Calculated properties

compound & space group & method & cell volume per atom [Å^3/atom] \\
\hline
NaLaGa₈ & C2/m & PET-OMAD-S (machine-learned potential) & 20 \\
TiSiC2 & P63mc & DFT (PBEsol) & 12 \\
Bi₃SbPO₄Cl & Cm & DFT (PBE) & 19 \\
CuGa₂SiN₄ & P6̄m2 & DFT (PBEsol) & 10 \\